First-principles data

[DFT-PBEsol] 2-atom Ni cluster on the bare m-HfO2(-111) surface, putative global minimum, unreacted with the surface (remark: the same calculation in r2SCAN+rVV10 missed its lab check): energy per atom above the bulk-metal reference = 2.19 eV, binding energy per atom relative to free atoms (positive = bound) = 3.27 eV
[r2SCAN+rVV10] Mo_5/SiO2(101) (α-cristobalite, 4.9 Si-CH3 nm⁻²), putative global minimum, unreacted with the surface (remark: this method missed its lab check): energy per atom above the bulk-metal reference = 3.45 eV, binding energy per atom relative to free atoms (positive = bound) = 2.53 eV